Simulation summary

amorphous InGaZnO<sub>4</sub> surface with 6.9 OH groups per nm², band of the bend of OH bonded to Ga and In (mixed with the bend of OH bonded to two Zn; the 3rd highest in wavenumber of 3 such; 2 modes per cell) at the reacting site before the step O-H* + O-SiH2(NEt2)* → (O)2SiH2* + HNEt2 (earlier: SiH2(NEt2)2 binds at O-H and loses NEt2 as HNEt2), lateral cell size 1.2 nm² by PBEsol (remark: not checked against measurements; one small patch, and a learned potential made the glass; rough, from few k-points) -> in-plane infrared intensity I<sub>x</sub> + I<sub>y</sub> per cell 98 km/mol
hydroxylated α-Al2O3(0001), with 15.3 bridging OH per nm², band of the antisymmetric C-H stretch of CH3 bonded to Si (6 modes per cell) at the reacting site before the step O-SiMe3* + ZnEt2 → O-ZnEt* + SiMe3Et (earlier: SiMe3(NMe2) binds at O-H and loses NMe2 as HNMe2), 1.4 nm² cell by rev-vdW-DF2 (remark: not checked against measurements) -> infrared intensity per cell for polarization perpendicular to the surface 30 km/mol
(101)-oriented alpha-cristobalite SiO<sub>2</sub> with 4.9 Q3 Si-OH surface sites per nm², band of the torsion of CH3 bonded to N (mixed with the skeletal bend at Hf bonded to three N and two O; rock of CH3 bonded to N; 2 modes per cell) at the reacting site after the step B-O-H* + Hf(NMe2)4 → B-O-Hf(NMe2)3* + HNMe2 (earlier: BCl3 binds at O-H and loses Cl as HCl, then H2O replaces the grafted group's Cl with OH, releasing HCl (twice)), lateral cell size 1.6 nm² by r2SCAN+rVV10 (remark: not checked against measurements; the product may have lower forms; less sure, as it couples to atoms that were held) -> infrared intensity per cell for polarization perpendicular to the surface 8.4 km/mol
clean Si(111)-2×2 with adatoms, band of the umbrella of CH3 bonded to Si (one mode per cell) at the reacting site after the step SiH3CH3(g) → SiH2CH3* + H* (at an adatom and the nearest rest atom (bare Si and bare Si)), lateral cell size 1.5 nm² by PBEsol (remark: not checked against measurements; the product may have lower forms) -> infrared intensity per cell for polarization perpendicular to the surface 2.0 km/mol
bare Mo(110) surface, band of the Zn-C stretch of CH2 bonded to C and Zn (one mode per cell) at the reacting site after the step ZnEt2 → ZnEt* + Et*, lateral cell size 1.1 nm² by PBEsol (remark: not checked against measurements; the product may have lower forms) -> infrared intensity per cell for polarization perpendicular to the surface 5.4 km/mol
hydroxylated wurtzite ZnO(0001) (5.6 bridging OH/nm²), band of the bend of OH bonded to Hf and Zn (the higher in wavenumber of 2 such; one mode per cell) at the reacting site after the step O-H* + HfCl4 → O-HfCl3* + HCl, lateral cell size 1.1 nm² by rev-vdW-DF2 (remark: not checked against measurements; the slab has an unscreened polarization field; the product may have lower forms) -> infrared intensity per cell for polarization perpendicular to the surface 22 km/mol
a-Si<sub>3</sub>N<sub>4</sub> with 4.3 NH<sub>2</sub> sites/nm² and 4.3 NH sites/nm², band of the rock of NH2 bonded to Si (mixed with the wag of NH2 bonded to Hf and Si; the higher in wavenumber of 2 such; one mode per cell) at the reacting site after the step N-H* + HfCl4 → N-HfCl3* + HCl, lateral cell size 1.2 nm² by rev-vdW-DF2 (remark: not checked against measurements; one small patch, and a learned potential made the glass; the product may have lower forms) -> infrared intensity per cell for polarization perpendicular to the surface 0.9 km/mol
OH/H<sub>2</sub>O-terminated GaN(0001) (3:1 ratio, all surface Ga atoms capped), band of the Ga-O stretch of OH2 bonded to Ga (mixed with the torsion of OH bonded to Ga; 4 modes per cell), lateral cell size 1.0 nm² by PBEsol (remark: not checked against measurements; the slab has an unscreened polarization field; another conformer than in r2SCAN+rVV10) -> infrared intensity per cell for polarization perpendicular to the surface 7.2 km/mol
bare Ru(0001) surface, band of the umbrella of CH3 bonded to Ru and Si (2 modes per cell) at the reacting site after the step SiHMe3 → SiMe3* + H*, lateral cell size 1.0 nm² by r2SCAN+rVV10 (remark: not checked against measurements; the product may have lower forms) -> infrared intensity per cell for polarization perpendicular to the surface 2.6 km/mol
bare Ir(111) surface, band of the bend of CH bonded to two C and Pt (the 3rd highest in wavenumber of 4 such; one mode per cell) at the reacting site after the step Pt(MeCp)Me3 → C9H15Pt* + H* (Pt(MeCp)Me3 dissociates at a C-H bond of the ring's methyl), lateral cell size 1.0 nm² by PBEsol (remark: not checked against measurements; the product may have lower forms) -> infrared intensity per cell for polarization perpendicular to the surface 0.0 km/mol
p(2×2) asymmetric-dimer phase of bare Ge(100), band of the C-H stretch of CH3 bonded to N (the lower in wavenumber of 2 such; one mode per cell) at the reacting site after the step SiMe3(NMe2) → SiMe3* + NMe2*, lateral cell size 1.3 nm² by PBEsol (remark: not checked against measurements; the product may have lower forms; rough, from few k-points) -> in-plane infrared intensity I<sub>x</sub> + I<sub>y</sub> per cell 650 km/mol
bare Rh(111) surface, band of the Rh-C stretch of CH3 bonded to Al and Rh (one mode per cell) at the reacting site before the step Cl* + AlMe2* → AlMe2Cl (earlier: AlMe2Cl monomer dissociates at its bond to Cl), lateral cell size 1.0 nm² by PBEsol (remark: not checked against measurements) -> infrared intensity per cell for polarization perpendicular to the surface 1.0 km/mol